Task: estimate the SCAN result for AlBP₂ [Pmc2₁, #26] (remark: doubtful: it includes the strain energy of another functional's geometry).
Answer: enthalpy of mixing ΔH_mix from the P63mc end members BP and AlP 225.4 meV/atom